{"formula": "Ta5MoN6", "sg": "P-62m, no. 189", "xc": "GGA-PBEsol", "V/N [Å³ per atom]": 10.5}
{"formula": "CdSO4", "sg": "Cmcm, no. 63", "xc": "GGA-PBEsol", "lowest zone-centre optic mode frequency (negative when imaginary) [cm^-1]": 41.10}
{"formula": "GaAs", "sg": "P42/mnm, no. 136", "case": "(001)-plane biaxial strain: +1.2%", "xc": "evGW0@r2SCAN", "theoretical Eg (direct) [eV]": 1.480, "measured": "unstrained GaAs (F-43m): band gap 1.43 eV (bulk)"}
{"formula": "Ti3Mo3Au2", "sg": "R32", "xc": "HSE", "DOS near EF (about ±0.2 eV) [states/eV per atom]": 0.741}